Simulation summary

[hybrid DFT (HSE06)] LiAsTe2 (No. 9): calculated band gap = 0.73 eV